DFT results

Task: estimate the transition-state theory on PBEsol result for a Ru self-adatom on Ru(0001) with 25 at.% Zn in the outermost layer (remark: not checked against measurements; the added element's arrangement is assumed).
Answer: adatom hop rate per path along the easy diffusion direction at 25 °C 1.4e-11 s⁻¹, adatom hop rate per path along the easy diffusion direction at 100 °C 7.2e-07 s⁻¹, adatom hop rate per path along the easy diffusion direction at 250 °C 0.16 s⁻¹ and adatom hop rate per path along the easy diffusion direction at 400 °C 150 s⁻¹

Q: What does transition-state theory on PBEsol give for a single Ru adatom on Cu(111) with Co in a quarter of its top layer (remark: not checked against measurements; a lower site may have been missed; a lower route may have been missed; the added element's arrangement is assumed)?
A: The adatom hop rate per path along the easy diffusion direction at 25 °C is 0.00020 s⁻¹, the adatom hop rate per path along the easy diffusion direction at 100 °C is 0.31 s⁻¹, the adatom hop rate per path along the easy diffusion direction at 250 °C is 1300 s⁻¹ and the adatom hop rate per path along the easy diffusion direction at 400 °C is 140000 s⁻¹.